At the r2SCAN level, an In atom (bonded to 6 O; 2.97 Å from the defect) at an O vacancy (charge +2; the missing O was bonded to 3 In; nearest metals In at 2.2 Å, In at 2.4 Å, In at 2.6 Å, In at 3.0 Å and In at 3.4 Å) in amorphous-phase In<sub>2</sub>O<sub>3</sub> (remark: such values missed their lab check, which had only other elements; a learned potential made the glass) shows an indium-115 quadrupolar coupling C_Q of -166 MHz and a quadrupolar asymmetry parameter η<sub>Q</sub> of 0.83.
At the LAK on r2SCAN geometries level, an In atom (bonded to 6 O at 2.15 to 2.20 Å) in amorphous phase of In-Ga-Zn-O with 5:1:3 cation stoichiometry (defect-free, quenched sample 5) (remark: such values missed their lab check, which had only other elements; a learned potential made the glass) shows an indium-115 quadrupolar coupling C_Q of 96 MHz.
At the r2SCAN level, an In atom (bonded to 6 O; to 5 O without the defect; 3.93 Å from the defect) at an O vacancy (charge +2; the missing O was bonded to 3 In and 1 Ga; nearest metals In at 2.4 Å, In at 2.4 Å, Ga at 2.5 Å, In at 2.6 Å and Ga at 3.1 Å) in amorphous In-Ga oxide (In:Ga = 1:1) (remark: such values missed their lab check, which had only other elements; a learned potential made the glass; includes a lasting rearrangement of the glass) shows an indium-115 quadrupolar coupling C_Q of -281 MHz and a quadrupolar asymmetry parameter η<sub>Q</sub> of 0.53.
According to HSE06 on r2SCAN geometries, an In atom (bonded to 4 O; to 5 O without the defect; 2.22 Å from the defect) at an O vacancy holding one H (charge +1; as H on metal; the missing O was bonded to 1 In and 2 Ga; nearest metals Ga at 1.7 Å, In at 2.2 Å, Ga at 2.8 Å, Ga at 3.0 Å and Ga at 3.3 Å) in amorphous In-Ga oxide (In:Ga = 1:5) (remark: such values missed their lab check, which had only other elements; a learned potential made the glass; includes a lasting rearrangement of the glass) has an indium-115 quadrupolar coupling C_Q of 145 MHz.
At the r2SCAN with semicore states level, an In atom (bonded to 5 O at 2.09 to 2.26 Å) in amorphous In-Zn-O with In:Zn = 1:2 (defect-free, quenched sample 7) (remark: such values missed their lab check, which had only other elements; a learned potential made the glass) shows an indium-115 quadrupolar coupling C_Q of -105 MHz.
At the LAK on r2SCAN geometries level, an In atom (bonded to 6 O; to 5 O without the defect; 2.71 Å from the defect) at interstitial H (charge -1; as a hydroxyl; nearest metals In at 2.5 Å, In at 2.7 Å, In at 2.7 Å, In at 2.7 Å and In at 2.8 Å) in amorphous In-Ga oxide (In:Ga = 2:1) (remark: such values missed their lab check, which had only other elements; a learned potential made the glass; metals trap two of the electrons, and in HSE06 such forms are almost never as stable as charge +1; includes a lasting rearrangement of the glass) shows an indium-115 quadrupolar coupling C_Q of 156 MHz.
According to r2SCAN with semicore states, an In atom (bonded to 6 O at 2.14 to 2.29 Å) in amorphous In-Ga oxide (In:Ga = 3:1) (defect-free, quenched sample 7) (remark: such values missed their lab check, which had only other elements; a learned potential made the glass; the sign means little, as η is near 1) has an indium-115 quadrupolar coupling C_Q of 165 MHz.
At the LAK on r2SCAN geometries level, an In atom (bonded to 5 O; 3.31 Å from the defect) at an O vacancy (charge +2; the missing O was bonded to 4 In; nearest metals In at 2.3 Å, In at 2.4 Å, In at 2.4 Å, Zn at 2.8 Å and In at 3.3 Å) in amorphous phase of In-Ga-Zn-O with 1:1:2 cation stoichiometry (remark: such values missed their lab check, which had only other elements; a learned potential made the glass; includes a lasting rearrangement of the glass) shows an indium-115 quadrupolar coupling C_Q of -163 MHz.
At the LAK on r2SCAN geometries level, an In atom (bonded to 5 O at 2.07 to 2.23 Å) (the higher in coupling of 2 such) in amorphous phase of In-Ga-Zn-O with 2:3:1 cation stoichiometry (defect-free, quenched sample 4) (remark: such values missed their lab check, which had only other elements; a learned potential made the glass) shows an indium-115 quadrupolar coupling C_Q of 322 MHz.
According to r2SCAN with semicore states, an In atom (bonded to 5 O at 2.05 to 2.28 Å) in amorphous phase of In-Ga-Zn-O with 10:1:1 cation stoichiometry (defect-free, quenched sample 5) (remark: such values missed their lab check, which had only other elements; a learned potential made the glass) has an indium-115 quadrupolar coupling C_Q of 176 MHz.
According to LAK on r2SCAN geometries, an In atom (bonded to 6 O; to 7 O without the defect; 2.25 Å from the defect) at an O vacancy holding one H (charge +1; as H on metal; the missing O was bonded to 3 In and 1 Zn; nearest metals In at 2.0 Å, Zn at 2.0 Å, In at 2.3 Å, In at 2.4 Å and Ga at 3.2 Å) in amorphous phase of In-Ga-Zn-O with 2:1:1 cation stoichiometry (remark: such values missed their lab check, which had only other elements; a learned potential made the glass) has an indium-115 quadrupolar coupling C_Q of 209 MHz.
According to HSE06 on r2SCAN geometries, an In atom (neighbours O at 2.15, 2.18, 2.19 and 2.19 Å; H at 1.84 Å; nearest metal Zn at 2.86 Å; 1.84 Å from the defect) at an O vacancy holding one H (charge -1; as H on metal; the missing O was bonded to 4 In; nearest metals In at 1.7 Å, In at 2.4 Å, In at 2.4 Å, In at 2.8 Å and Zn at 3.4 Å) in amorphous In-Zn-O with In:Zn = 5:1 (remark: such values missed their lab check, which had only other elements; a learned potential made the glass; metals trap two of the electrons, and in HSE06 such forms are almost never as stable as charge +1) has an indium-115 quadrupolar coupling C_Q of 313 MHz and a quadrupolar asymmetry parameter η<sub>Q</sub> of 0.37.
According to LAK on r2SCAN geometries, an In atom (bonded to 6 O; 3.73 Å from the defect) at an O vacancy holding two H (charge +2; as one H on metal and a hydroxyl; the missing O was bonded to 4 In; nearest metals In at 2.1 Å, In at 2.5 Å, In at 2.6 Å, In at 3.1 Å and In at 3.7 Å) in amorphous In-Ga-Zn oxide (In:Ga:Zn = 3:1:1) (remark: such values missed their lab check, which had only other elements; a learned potential made the glass) has an indium-115 quadrupolar coupling C_Q of -188 MHz.
According to HSE06 on r2SCAN geometries, an In atom (bonded to 5 O; 3.45 Å from the defect) at an O vacancy holding one H (charge +1; as H on metal; the missing O was bonded to 1 In and 2 Zn; nearest metals Zn at 1.8 Å, Zn at 1.9 Å, In at 2.4 Å, In at 3.4 Å and Zn at 3.5 Å) in amorphous In-Zn oxide (In:Zn = 1:1) (remark: such values missed their lab check, which had only other elements; a learned potential made the glass) has an indium-115 quadrupolar coupling C_Q of -145 MHz.
At the LAK on r2SCAN geometries level, an In atom (bonded to 5 O; 2.48 Å from the defect) at interstitial H (charge -1; as a hydroxyl; nearest metals In at 2.4 Å, In at 2.5 Å, Zn at 2.6 Å, Zn at 2.8 Å and In at 3.0 Å) in amorphous In-Zn-O with In:Zn = 1:3 (remark: such values missed their lab check, which had only other elements; a learned potential made the glass; it may ionize in a larger cell; metals trap two of the electrons, and in HSE06 such forms are almost never as stable as charge +1) shows an indium-115 quadrupolar coupling C_Q of 147 MHz.
According to LAK on r2SCAN geometries, an In atom (bonded to 6 O at 2.06 to 2.41 Å) (the higher in coupling of 2 such) in amorphous In-Ga-Zn oxide (In:Ga:Zn = 3:2:1) (defect-free, quenched sample 4) (remark: such values missed their lab check, which had only other elements; a learned potential made the glass) has an indium-115 quadrupolar coupling C_Q of 231 MHz.
According to r2SCAN with semicore states, an In atom (bonded to 5 O at 2.09 to 2.25 Å) in amorphous phase of In-Ga-Zn-O with 2:1:2 cation stoichiometry (defect-free, quenched sample 6) (remark: such values missed their lab check, which had only other elements; a learned potential made the glass) has an indium-115 quadrupolar coupling C_Q of 176 MHz.
At the LAK on r2SCAN geometries level, an In atom (bonded to 5 O; 3.56 Å from the defect) at an O vacancy (charge +2; the missing O was bonded to 2 In and 1 Ga; nearest metals In at 2.0 Å, Ga at 2.1 Å, Ga at 2.5 Å, In at 2.7 Å and Ga at 3.3 Å) in non-crystalline InGaZnO<sub>4</sub> formed by cooling at 3 kelvin per picosecond (remark: such values missed their lab check, which had only other elements; a learned potential made the glass) shows an indium-115 quadrupolar coupling C_Q of -295 MHz.
According to r2SCAN with semicore states, an In atom (bonded to 6 O at 2.07 to 2.36 Å) in amorphous phase of In-Ga-Zn-O with 4:1:1 cation stoichiometry (defect-free, quenched sample 6) (remark: such values missed their lab check, which had only other elements; a learned potential made the glass; the sign means little, as η is near 1) has an indium-115 quadrupolar coupling C_Q of -150 MHz.
According to r2SCAN, an In atom (bonded to 6 O; 3.63 Å from the defect) at interstitial H (charge -1; as H on metal; nearest metals Zn at 1.6 Å, Ga at 1.8 Å, Ga at 2.6 Å, Ga at 3.2 Å and In at 3.2 Å) in amorphous phase of In-Ga-Zn-O with 1:2:1 cation stoichiometry (remark: such values missed their lab check, which had only other elements; a learned potential made the glass; usually not the lowest form at this charge; includes a lasting rearrangement of the glass) has an indium-115 quadrupolar coupling C_Q of 287 MHz and a quadrupolar asymmetry parameter η<sub>Q</sub> of 0.58.
At the r2SCAN with semicore states level, an In atom (bonded to 5 O at 2.02 to 2.28 Å) in amorphous In-Ga-O with In:Ga = 1:2 (defect-free, quenched sample 6) (remark: such values missed their lab check, which had only other elements; a learned potential made the glass) shows an indium-115 quadrupolar coupling C_Q of 371 MHz.